Simulation summary

With r2SCAN, we obtain for Al_i diffusion in cubic Sc2O3 [Ia-3] (path: the lowest for long-range travel, charge +3) (remark: a rival form or path lies close; not checked against measurements) an activation volume for migration (positive when the barrier increases with pressure) of -2.2 Å3, a dE_m/dε for in-plane biaxial strain, (001) plane (ε > 0 in tension, min. over orientations) of -19 meV/%, a maximum ∂E_m/∂ε_biax over orientations, (001) plane, tensile strain positive of 54 meV/%, a lower limit over orientations of the slope of hopping barrier versus tensile strain, uniaxial loading along [110] of -53 meV/% and a largest (most positive) strain coefficient of the migration energy among orientations, under uniaxial tension along [110] of 85 meV/%.